Computed values

Within r²SCAN, by a search for non-collinear orders, Ir2MnB (space group R3m) is found to have a net magnetisation with non-collinear spins allowed of 0.00 μB per formula unit.

MoGa2O5 (space group Pnnm) was studied in r2SCAN, where its formation energy equals -2.01 eV per atom.